[r2SCAN+rVV10] Pb5SnS2Te4 (Pm), -3.6% biaxial strain in the (100) plane, other dimensions held: calculated minimum direct energy gap = 0.355 eV
[DFT (PBEsol)] Sn₃Ba₂O₈ (C2/m), +1.5% biaxial strain in (001), no Poisson relaxation: calculated minimum direct energy gap = 2.623 eV
[HISS] PbZn3Se3Te (P3m1), on the lattice of CdZn3Se3Te: calculated minimum direct energy gap = 1.809 eV
[HSE06 hybrid DFT] In₂SrP₂ (R3̄m): calculated minimum direct energy gap = 0.859 eV
[HSE06 hybrid DFT] Ga₆P₂As₃Sb (P4̄m2): calculated minimum direct energy gap = 1.259 eV
[r2SCAN meta-GGA] MoCdSr₂O₆ (I4/m), in the unit cell of Sr₂ZnMoO₆: calculated minimum direct energy gap = 2.718 eV
[HSE12] CdGaAsS (R3m), -1% biaxial strain in the (0001) plane: calculated minimum direct energy gap = 1.746 eV
[GW (G0W0 from PBE)] TiSi₂C₃ (P3m1), at a pressure of 15 GPa: calculated minimum direct energy gap = 1.838 eV